An O atom (bonded to 1 In, 1 Ga and 1 Zn at 1.89 to 2.07 Å) in amorphous InGaZnO₄ quenched at 3 K/ps (defect-free quenched configuration #5) was studied in DFT-r2SCAN (remark: such values missed their lab check; a learned potential made the glass), where its quadrupole coupling C_Q of ¹⁷O equals 4.60 MHz and its field-gradient asymmetry η equals 0.48.

Within optB88-vdW//rev-vdW-DF2, the decomposition of surface-bound BH₂I to surface-bound BH₂ and iodine adatom on Mo(111) (remark: the same calculation in rev-vdW-DF2 missed its lab check; no saddle was found on the path; a reactant or product has no intact minimum) is found to have an energy of the proposed path's top relative to the gas-phase reactant of -0.64 eV.

Within harmonic transition-state theory on RPBE//rev-vdW-DF2, the reaction Cu(CH3C(O)CHC(CH2)O)(acac)* → Cu(acac)* + CH3C(O)CHC(CH2)O* on Al-terminated θ-CuAl2(001) (acac: acetylacetonate) (remark: the surface itself rearranges; a bond is so stretched that an adsorbate may be little more than its pieces) is found to have a log10 of the forward rate constant in s⁻¹ (200 °C) of 7.5, a log10 of the forward rate constant in s⁻¹ (300 °C) of 8.5 and a log10 of the forward rate constant in s⁻¹ (400 °C) of 9.1.

an N vacancy near the interface of Si₃N₄ deposited on the polar faces of GaN (4.0 Å from the N-face GaN (0001̄) interface (interface 2) into the amorphous Si₃N₄, bonded to 3 Si) was studied in TASK (remark: one site in one model; not converged with the cell's size; the same calculation in HSE06 missed its lab check), where its transition level above valence band of GaN (+3/+1) equals 1.32 eV.

Within r²SCAN+rVV10, H2 adsorbed on hydroxylated monoclinic HfO2(-111), with 2.3 terminal OH and 2.3 bridging OH per nm² (coverage 0.76 per nm², intact) (remark: not checked against measurements) is found to have an adsorption energy (negative if bound) of -0.20 eV.

Within rev-vdW-DF2, the formation of Mo(NH)(OH)Cl* and O* from MoO(NH)(OH)Cl* on the Mo/N-terminated β-Mo₂N(001) slab (remark: the program warned about an electronic state) is found to have a Mo-O distance in the transition state (breaking bond) of 3.68 Å, a magnitude of the transition state's imaginary frequency (rigid slab) of 80 cm-1, a net Bader charge on the adsorbate in the transition state of -1.59 e and a zero-point correction to the forward barrier of -0.03 eV.

the Σ7 (0001) twist grain boundary in hcp Ru was studied in r²SCAN + Landauer transport (remark: this method missed its lab check), where its specific resistance equals 0.627 fΩ m², its mean electron reflection probability equals 51.4 % and its Landauer conductance per area equals 0.8195 ×10¹⁵ S/m².

gaseous SbOBr (name: bromooxoantimony) was studied in binary-encounter-Bethe (BEB) theory on Hartree-Fock orbitals with an ωB97M-V threshold (remark: not checked against measurements), where its peak total electron-impact ionization cross section equals 9.24 Å² and its electron energy at the peak of the ionization cross section equals 68 eV.

The etch step (*O)SiF3 + MeOH(g) → *OH + SiF3(OCH3)(g) (MeOH breaking the last Si-O back bond; once the site has reacted with 2 HF) on amorphous SiO2 with 4.1 OH per nm² (at the Si that starts bonded to F at 1.56, F at 1.57, F at 1.57 and O at 1.60 Å, whose 1.60 Å bond breaks, 1.45 nm² cell) was studied in transition-state theory on rev-vdW-DF2//r²SCAN+rVV10 (remark: r2SCAN+rVV10 missed its lab check on barriers; one patch of a glass that a learned potential made; one site of one small amorphous model; the surface is metastable, as it has a lower form), where its log10 of the rate of crossing the barrier in s⁻¹ (from the gas at 1 Torr, per free site, 25 °C) equals -5.8, its log10 of the rate of crossing the barrier in s⁻¹ (from the gas at 1 Torr, per free site, 250 °C) equals -2.9, its log10 of the rate of crossing the barrier in s⁻¹ (from the gas at 1 Torr, per free site, 600 °C) equals -1.1, its log10 of the rate constant of crossing the barrier in s⁻¹ (from the adsorbed state, 25 °C) equals -3.6, its log10 of the rate constant of crossing the barrier in s⁻¹ (from the adsorbed state, 250 °C) equals 3.8 and its log10 of the rate constant of crossing the barrier in s⁻¹ (from the adsorbed state, 600 °C) equals 7.8.

Within ωB97X-D3(BJ), gaseous SiH2(CO)⁺ (doublet, cation of: carbonyldihydridosilicon) is found to have a Si-H distance (center to ligand) of 1.472 Å, a Si-C distance of 1.943 Å, a C-Si-H angle of 102 degrees and a H-Si-H angle of 123 degrees.

the gas-phase reaction MgEt2 → MgEt + Et was studied in PBE0-D3(BJ), where its Mg-C distance to the leaving ligand in the reactant equals 2.104 Å, its total Wiberg-Mayer bond order to the leaving ligand equals 0.49, its relaxed force constant of the bond that breaks equals 148 N/m, its Bader charge on the leaving ligand in the reactant equals -0.77 e and its electronic dissociation energy to unrelaxed fragments equals 264 kJ/mol.

Fe on Zn's site in zinc-blende ZnSe (F-43m) was studied in DFT-HSE06 (remark: this method missed its lab check), where its highest stable charge equals 1 e and its lowest stable charge equals 0.00 e.